formula	theory	remark	thermochemical threshold energy at 0 K [eV]
gas-phase dissociative electron attachment e⁻ + InMe3(C2H4) → InMe3⁻ + C2H4	PBE0-D3(BJ)//ωB97X-D3(BJ)	not checked against measurements	0.03